DFT results

We ran HSE06 on r²SCAN geometries on an O atom (bonded to 2 In and 1 Zn; 3.02 Å from the defect) at an O vacancy holding two H (charge 0; as two H on metals; the missing O was bonded to 2 Ga and 1 Zn; nearest metals Ga at 1.9 Å, Zn at 2.1 Å, Ga at 2.2 Å, In at 3.4 Å and Ga at 3.7 Å) in amorphous InGaZnO4 of low density (5.24 g/cm³) (remark: such values missed their lab check; a learned potential made the glass) and found that its oxygen-17 quadrupolar coupling C_Q is 3.42 MHz.